Calculated properties

triclinic NiFeO(AsO4) (P-1)
functional: r2SCAN+U
maximum atomic magnetic moment μ_max: 3.97 μ_B
saturation magnetisation μ_0M_s: 0.40 T
energetic preference for ferromagnetism over the lowest-lying alternative ordering: -31 meV per magnetic atom

orthorhombic NbNBr (Pmmn)
functional: r2SCAN+rVV10
volume: 19.3 Å³/atom

cubic BaV2H6 (Fd-3m)
functional: a study of an altermagnet's splitting in HSE06 (with r2SCAN's k-mesh correction)
mean AM spin splitting at the HSE06 level: 0.131 eV

CdGa4Sb4Te (Imm2)
functional: r²SCAN
ρ: 5.56 g/cm3
energy relative to competing phases: 31 meV atom⁻¹
cohesive energy Ec: 2.76 eV per atom